[a fit to the RPA's screening (on r2SCAN's bands)] monoclinic GeSiB₅ (space group P2₁/c): inverse range of the screening = 1.37 Å⁻¹
[a fit to the RPA's screening (on r2SCAN's bands)] orthorhombic W₂TaAl₂LiN₆ (space group C222₁): inverse range of the screening = 1.50 Å⁻¹